Calculated properties

r2SCAN ΔSCF on r2SCAN+rVV10 geometries predicts that a C atom (in C3H6O; bonded to O and 2 C, and to O of the surface) of reacted acetone (inserted into a surface Si-O bond) on dried amorphous SiO2, with strained, exposed Si and 1.4 free OH per nm² (coverage 0.69 per nm²) (remark: not checked against measurements; one small patch, and a learned potential made the glass; the surface is metastable, as it has a lower form; other products may be lower) has a core-level C 1s binding-energy shift (relative to C bonded to O and 2 C in gaseous acetone) of 0.40 eV, an initial-state part of the C 1s shift (relative to C bonded to O and 2 C in gaseous acetone) of 1.71 eV and a final-state (screening) part of the C 1s shift (relative to C bonded to O and 2 C in gaseous acetone) of -1.31 eV.